Compound	System	Theory	Number of gauche bonds in the tails [per cell]	Mean number of bonds to the surface [per molecule]	Mean bond length from the molecule's O to the surface's Ti [Å]
TiO2(101) (anatase, clean surface)	ordered monolayer of the carboxylic acid C13H26O2 (R-COOH → RCOO* + H*, R = dodecyl, H* on a surface anion), 2.58 molecules per nm², 1 per cell	rev-vdW-DF2	0	2	2.08